formula	symmetry	theory	remark	highest zone-center phonon frequency [cm⁻¹]
ZrSnS₂Se₂	Pmn2₁, #31	PET-OMat-S+D3(BJ) (machine-learned potential)	without LO-TO splitting	315
BaAuO₂	R3̄m, #166	PBEsol	without LO-TO splitting	672
NiSnSb₂	P3m1, #156	SevenNet-0 (machine-learned potential)	doubtful: it relaxed to a cell whose proportions differ from the given one's by over 8%; without LO-TO splitting	228
Ag₂SnS₂Te	Cmc2₁, #36	PBEsol	without LO-TO splitting	340